When a vacancy on the As sublattice of zinc-blende indium arsenide (space group F-43m, cubic) (charge +3) is calculated with hybrid DFT (HSE06) (remark: a lower structure may have been missed; this charge state may not be the stable one), the distance from the vacancy site to its 4 nearest In neighbors is 3.23 angstrom.
We ran DFT (r2SCAN) on a vacancy on the N sublattice of w-indium nitride (charge +3) (remark: a lower structure may have been missed; this charge state may not be the stable one) and found that its distance from the vacancy site to its 3 nearest In neighbors is 2.55 angstrom and its radial distance r from the vacancy to its 4th nearest indium atom is 2.66 angstrom.